DFT results

Calculations on a neutral F vacancy in HfSF2 [P4/mmm] (32-atom cell) with r2SCAN+D3(BJ)-ATM yield a calculated largest E_g near the Fermi energy of 1.023 eV and a calculated highest occupied to lowest unoccupied eigenvalue gap of 1.023 eV.

With DFT (PBE), we obtain for a (1 1 0) slab of tetragonal HfZrCN [P4/mmm, #123] (film 6.9 angstroms in thickness) a surface energy γ of 1.50 J m⁻².

Calculations on a neutral Al vacancy (site 4 of 4) in GaAl2N3 [Cm] (36-atom cell, from the pure elements) with DFT (PBE) (remark: doubtful: it includes the strain energy of another functional's geometry) yield a ΔE_f of 9.30 eV.

Calculations on a neutral O vacancy (next to 2 Ge and 1 Ti) in TiGeO4 [Cmmm] (24-atom cell) with DFT (PBEsol) yield a calculated largest E_g near the Fermi energy of 0.240 eV and a calculated highest occupied to lowest unoccupied eigenvalue gap of 0.240 eV.

Calculations on As_Se (next to 1 Cd and 3 Zn) in trigonal cadmium zinc selenide CdZnSe2 [P3m1, #156] (substitution level 1/18) with DFT-LDA yield an a of 4.060 Å, a lattice parameter c of 6.771 Å, an average distance from the dopant site to its 4 nearest neighbors of 2.415 Å and a ΔV/V (per-atom volumes) of -0.349 %.

With PET-OMAD-S (machine-learned potential), we obtain for a (11-20) slab of hexagonal AlCu intermetallic [P-6m2, #187] (film 13.8 angstroms in thickness) a surface energy γ of 1.22 J m⁻².

Calculations on a (10-10) slab of hexagonal cupric oxide [P6_3mc, #186] (film 8.0 angstroms in thickness) with DFT (PBEsol) yield a N(E) within ~0.2 eV of E_F of 1.088 states/eV per atom.

In the lab, undoped AlF3 (R-3c) shows a band gap of 11.0 eV (approximate value). Calculations on a neutral F vacancy in α-AlF3 [R-3c] (32-atom cell) with HSE06@PBE yield a calculated largest E_g near the Fermi energy of 6.331 eV, a calculated highest occupied to lowest unoccupied eigenvalue gap of 2.433 eV, a total magnetic moment per cell of 1 μ_B and a highest spin magnetic moment among all atomic sites of 0.099 μ_B.

With DFT (PBE), we obtain for a (11-20) slab of trigonal lanthanum yttrium lutetium oxide La2YLuO6 [P3m1, #156] (film 7.6 angstroms in thickness) a ⟨d_NN⟩ of 2.222 Å, a film thickness (nucleus to nucleus) of 6.332 Å and a shortest interatomic distance d_min of 2.079 Å.

Calculations on neutral Ta_Nb in rhombohedral lithium tantalum niobium oxide Li2TaNbO6 [R3, #146] (40-atom host supercell, chemical potentials taken from the elemental phases) with DFT (PBE) (remark: doubtful) yield a ΔE_f of -0.59 eV.

Calculations on a (0 0 1) slab of orthorhombic tungsten molybdenum silicide W2MoSi6 [C222, #21] (film 13.2 angstroms in thickness) with DFT (PBE) (remark: doubtful: it includes the strain energy of another functional's geometry) yield a surface energy γ of 2.03 J m⁻².

With HSE06 hybrid DFT, we obtain for N_O in orthorhombic AgVOSe [Pmm2, #25] (N doping level: 25%) a total magnetic moment per cell of 7 μ_B and a highest spin magnetic moment among all atomic sites of 1.891 μ_B.

With DFT (PBEsol), we obtain for rhombohedral scandium aluminum indium oxide ScAlIn2O6 [R3, #146] a density of 5.825 g/cm³, a ⟨d_NN⟩ of 1.989 Å, an a of 5.295 Å, a lattice parameter c of 14.01 Å, an average nearest-neighbor distance around Sc (CN = 6) of 2.133 Å and an average nearest-neighbor distance around Al (CN = 6) of 1.950 Å.

With DFT (PBEsol), we obtain for a slab model of the (100) surface of dimanganese arsenide (~7 Å thick, outermost Mn replaced by Fe) a ⟨d_NN⟩ of 2.409 Å, a geometric thickness (center to center of the outermost atoms) of 5.656 Å and a nearest-neighbor distance between a substituted site and the rest of the film of 2.374 Å.

Calculations on neutral V_Si (site 2 of 5) in orthorhombic GeSi5 [Cmc2_1, #36] (supercell size: 36 atoms) with DFT-LDA (remark: doubtful: the moment doesn't fit the electron count, so bands are partly filled on this k-mesh) yield a calculated highest occupied to lowest unoccupied eigenvalue gap of 0.000 eV.

Calculations on a (1 0 0) slab of orthorhombic TiMo intermetallic [Cmmm, #65] (film 7.9 angstroms in thickness) with PET-OMat-S (machine-learned potential) yield a surface energy γ of 2.27 J m⁻².

With r2SCAN meta-GGA, we obtain for a (1 0 1) slab of tetragonal strontium rhodium germanide SrRh2Ge2 [I4/mmm, #139] (film 11.8 angstroms in thickness) (remark: doubtful: it includes the strain energy of another functional's geometry) a surface energy γ of 1.34 J m⁻².

Calculations on a two-dimensional crystal of monoclinic molybdenum rhenium sulfide MoReS4 [Cm, #8] (1L) with DFT (PBE) (remark: doubtful: it includes the strain energy of another functional's geometry) yield a ΔH_f of -0.61 eV per atom.

Calculations on a (0 1 0) slab of monoclinic sodium indium cobalt oxide Na3In2CoO6 [C2/m, #12] (film 4.7 angstroms in thickness) with r2SCAN meta-GGA yield a surface energy γ of 1.52 J m⁻².

With DFT (PBEsol), we obtain for a (11-20) slab of rhombohedral lead mercury sulfide PbHgS2 [R3m, #160] (film 8.2 angstroms in thickness) a calculated E_gap of 1.39 eV.

Calculations on a (0 1 0) slab of orthorhombic nickel diantimonide [Pnnm, #58] (film 15.9 angstroms in thickness) with DFT-LDA yield a work function φ of 4.63 eV.

With PET-OMAD-S (machine-learned potential), we obtain for W2MoGe2Si4 [Fmm2] (remark: without LO-TO splitting) a top zone-centre optical mode of 399 cm⁻¹.

With r2SCAN+rVV10, we obtain for the (001) surface of MnFe2Co2 [Immm] (12.3 Å film) a N(E) within ~0.2 eV of E_F of 0.774 states/eV per atom, a degree of spin polarisation around E_F of -51.96 % and a highest spin magnetic moment among all atomic sites of 3.118 μ_B.

Calculations on a sheet of W2MoS4Se2 [Cm] (1 layer) with r2SCAN+D3(BJ) yield an energy of cleavage of 0.45 J m⁻².

Calculations on monoclinic In2Ga3AlAs3P3 [Cm, #8] with DFT (PBEsol) yield a ΔH_f of -0.30 eV per atom.

With DFT (PBEsol), we obtain for a neutral Sb vacancy (site 3 of 3) in Ga2Al2AsSb3 [R3m] (32-atom cell) an average outward breathing displacement of the defect's nearest neighbours of -0.236 Å and a maximum atomic displacement in the host lattice of 0.738 Å.

Calculations on a neutral Sn-on-Ge antisite in Mg2SnGeO6 [R3] (40-atom cell) with HSE06@PBE yield a calculated largest E_g near the Fermi energy of 4.605 eV and a calculated highest occupied to lowest unoccupied eigenvalue gap of 4.605 eV.

With revPBE, we obtain for a neutral H interstitial in Ba2TiNbO6 [P4/mmm] (30-atom cell, from the pure elements) (remark: doubtful: it includes the strain energy of another functional's geometry) a ΔE_f of 1.76 eV.

Calculations on the (001) surface of AuO2 [I41/amd] (9.5 Å film) with r2SCAN meta-GGA yield a work function φ of 6.65 eV.

With DFT (PBE), we obtain for neutral V_Se (next to 1 Cd and 3 Hg) in trigonal cadmium mercury selenide CdHgSe2 [P3m1, #156] (36-atom host supercell, chemical potentials taken from the elemental phases) a ΔE_f of 1.40 eV.

With r2SCAN+D3(BJ), we obtain for a two-dimensional crystal of orthorhombic aluminum oxychloride [Pmmn, #59] (1L) an electron affinity (EA) of 1.26 eV.

With MACE-MPA-0 (machine-learned potential), we obtain for Au_Hg in CsCl-type LiHg (substitution level 1/16) a ΔE_sub of -0.31 eV.